Simulation summary

formula  space group  case  theory  remark  energy of formation [eV/atom]
Ta₃Nb₃W₄Mo₄  Amm2  Amm2-ordered, unlike-pair fraction 67%  HSE  doubtful: it includes the strain energy of another functional's geometry  -0.1
MgSn₂ZnO₄  Imm2  -  vdW-DF-cx  -  -1.5
TiAl₂Pt  P4/mmm  -  r²SCAN  doubtful: it includes the strain energy of another functional's geometry  -0.8
CuAlO₂  Pna2₁  -  TM  doubtful: it includes the strain energy of another functional's geometry  -1.9